DFT results

Calculations on Au on Al's site in alpha-Al2O3 [R-3c] (charge 0, spin 1, about C3 symmetry, nucleus: O with 3 Al at 1.84 to 2.00 Å and 1 Au at 2.16 Å, 2.16 Å from the atom with the most spin, mean of 3 alike) with PBEsol on HSE06 geometries yield an isotropic ¹⁷O hyperfine coupling a of -32.4 MHz, an axial ¹⁷O hyperfine coupling b (A∥ = a + 2b) of -14.7 MHz, a quadrupole coupling eQVzz/h of ¹⁷O of 2.70 MHz and a net spin on the atom (in its Voronoi cell) of 0.172 electrons.
With HSE06, we obtain for the complex formed by Sc incorporated on the Hf sublattice and W incorporated on the Hf sublattice in monoclinic HfO₂ [P2₁/c] (charge +2, spin 1/2, about C1 symmetry, nucleus: O with 1 W at 1.98 Å, 1 Hf at 2.10 Å and 1 Sc at 2.10 Å, 2.75 Å from the atom with the most spin) an isotropic ¹⁷O hyperfine coupling a of -6.12 MHz, an axial ¹⁷O hyperfine coupling b (A∥ = a + 2b) of -4.39 MHz, a quadrupole coupling eQVzz/h of ¹⁷O of -3.10 MHz, a field-gradient asymmetry η of 0.35, a net spin on the atom (in its Voronoi cell) of 0.024 electrons and a net s spin on the atom (in its PAW sphere) of 0.001 electrons.
With DD-PBE0 on HSE06 geometries, we obtain for Ge on Zr's site next to Ta on Zr's site in monoclinic ZrO2 [P21/c] (charge 0, spin 1/2, about C1 symmetry, nucleus: O with 1 Ge at 1.84 Å and 2 Zr at 2.07 to 2.17 Å, 1.84 Å from the atom with the most spin) (remark: this charge is never the stable one) an isotropic ¹⁷O hyperfine coupling a of -51.6 MHz, an axial ¹⁷O hyperfine coupling b (A∥ = a + 2b) of -13.8 MHz, a quadrupole coupling eQVzz/h of ¹⁷O of -3.88 MHz and a net spin on the atom (in its Voronoi cell) of 0.081 electrons.